DFT results

## a-InGaZnO₄ cooled at a rate of 3 × 10¹² K/s, O atom (bonded to 1 In, 1 Ga and 1 Zn; 2.49 Å from the defect) at an O vacancy (charge +2; the missing O was bonded to 1 In, 1 Ga and 2 Zn; nearest metals Zn at 2.2 Å, In at 2.5 Å, Ga at 2.7 Å, Zn at 3.0 Å and In at 3.5 Å)
r2SCAN meta-GGA results
remark: such values missed their lab check; a learned potential made the glass; includes a lasting rearrangement of the glass
quadrupole coupling C_Q of ¹⁷O: 5.39 MHz
field-gradient asymmetry η: 0.28